Simulation summary

- SiO2(101) in the α-cristobalite phase functionalized with Si-H groups at 4.9 nm⁻², tricarbonyl(trimethylenemethane)ruthenium adsorbed, simulation cell cross-section 1.63 nm²: transition-state theory on ωB97M-V//r2SCAN+rVV10 (remark: not checked against measurements) log10 of the rate constant of molecular desorption in s⁻¹ (150 °C) 12.6
- bare (100) face of TiN, bis(ethylcyclopentadienyl)ruthenium adsorbed on a full inhibitor layer of butylphosphonic acid (bound by BuPO3H2 → PC4H10O3* + ½ H2; 5.6 per nm²), less one molecule per cell,, simulation cell cross-section 1.78 nm²: transition-state theory on r2SCAN+rVV10 (remark: not checked against measurements; with estimated vibrations) log10 of the rate constant of molecular desorption in s⁻¹ (150 °C) 12.0
- bare Ru(0001) slab, tricarbonyl(1,3-cyclohexadiene)ruthenium adsorbed on a full inhibitor layer of 3-hexyne (bound by hexyne → C6H9* + ½ H2; 3.2 per nm²), less one molecule per cell,, simulation cell cross-section 1.57 nm²: transition-state theory on r2SCAN+rVV10 (remark: not checked against measurements; it binds more strongly between the inhibitors; with estimated vibrations) log10 of the rate constant of molecular desorption in s⁻¹ (150 °C) 12.3